DFT results

A substitutional Mn impurity at the W site (MnW) in tetragonal WMoCuAl5 (space group P4/mmm) (1 in 4) was studied in PBE, where its cell parameter a equals 3.772 Å, its c lattice constant equals 8.228 Å, its mean dopant–neighbour distance over the 12 closest atoms equals 2.663 Å and its relative change in mean atomic volume equals -0.793 %.

Within PBEsol, a substitutional Bi impurity at the Hf site (BiHf) (site 3 of 3) in monoclinic ordered Hf0.5Ti0.5N (space group C2) (16.7% Bi) is found to have a cell parameter a of 5.415 Å, a b of 9.373 Å, a c lattice constant of 5.434 Å, a mean dopant–neighbour distance over the 6 closest atoms of 2.348 Å and a relative change in mean atomic volume of 3.647 %.

Within PBEsol, cubic Cs (space group Im-3m) is found to have a cell parameter a of 6.001 Å, a density ρ of 2.042 g/cm3, a nearest-neighbor distance averaged over all atoms of 5.197 Å and a mean nearest-neighbour (NN) distance of cesium for a coordination number of 8 of 5.197 Å. Experiment gives Cs (Im-3m) a = 6.045 Å and a density of 1.9 g/cm³ (bcc, 293 K).

A substitutional Ga impurity at the Sn site (GaSn) in rhombohedral AgSnSe2 (space group R-3m) (1 in 7) was studied in PBE, where its cell parameter a equals 4.035 Å, its c lattice constant equals 19.74 Å, its mean dopant–neighbour distance over the 6 closest atoms equals 2.737 Å and its relative change in mean atomic volume equals -1.740 %.

Within PBEsol, a substitutional Pb impurity at the Al site (PbAl) in tetragonal LaAlO3 (space group I4/mcm) (1 in 8) is found to have a cell parameter a of 5.434 Å, a c lattice constant of 7.772 Å, a mean dopant–neighbour distance over the 6 closest atoms of 2.182 Å and a relative change in mean atomic volume of 6.035 %.

Within PBEsol, Al substituting for Si (site 3 of 3) in TaSiC2 (space group P3m1) (11.1% Al) is found to have a cell parameter a of 3.215 Å, a c lattice constant of 16.41 Å, a mean dopant–neighbour distance over the 4 closest atoms of 2.044 Å and a relative change in mean atomic volume of 0.933 %.

rhombohedral ordered Sc0.5Al0.5N (space group R-3m) (under +2% of biaxial strain in the (0001) plane ({111} on the underlying cubic axes)) was studied in LDA, where its cell parameter a equals 3.062 Å and its c lattice constant equals 29.14 Å.

Within r2SCAN+D3(BJ), trigonal NbWSe3Te (space group P3m1) is found to have a cell parameter a of 3.437 Å and a c lattice constant of 13.13 Å.